{"compound": "cubic iridium", "space_group": "Fm-3m", "system": "Br interstitial, in equilibrium with HBr and H₂ at 1 bar each, compound phases excluded", "method": "DFT (r2SCAN)", "remark": "not checked against measurements; the small cell strains the interstitial, raising its energy", "log10 of the bromine solubility (atoms per host atom) at 100 °C": -162.4, "log10 of the bromine solubility (atoms per host atom) at 400 °C": -92.6, "log10 of the bromine solubility (atoms per host atom) at 800 °C": -60.2}
{"compound": "hexagonal ruthenium", "space_group": "P6₃/mmc", "system": "one bromine atom captured by a single vacancy, equilibrated vacancies, P_Br₂ = 1 bar, provided no compound phase forms", "method": "r2SCAN+rVV10 on rescaled r2SCAN geometries", "remark": "not checked against measurements", "log10 of the bromine solubility (atoms per host atom) at 100 °C": -56.9, "log10 of the bromine solubility (atoms per host atom) at 400 °C": -33.2, "log10 of the bromine solubility (atoms per host atom) at 800 °C": -22.1}
{"compound": "CuAl2", "space_group": "I4/mcm", "system": "interstitial Br, under 1 bar of Br2, if no compound forms", "method": "RPBE on rescaled r2SCAN geometries", "remark": "not checked against measurements; the small cell strains the interstitial, raising its energy", "log10 of the bromine solubility (atoms per host atom) at 100 °C": -38.9, "log10 of the bromine solubility (atoms per host atom) at 400 °C": -23.8, "log10 of the bromine solubility (atoms per host atom) at 800 °C": -16.8}
{"compound": "cubic molybdenum", "space_group": "Im-3m", "system": "Br interstitial, in equilibrium with HBr and H₂ at 1 bar each, compound phases excluded", "method": "DFT (r2SCAN)", "remark": "not checked against measurements; the small cell strains the interstitial, raising its energy", "log10 of the bromine solubility (atoms per host atom) at 100 °C": -128.7, "log10 of the bromine solubility (atoms per host atom) at 400 °C": -73.3, "log10 of the bromine solubility (atoms per host atom) at 800 °C": -47.5}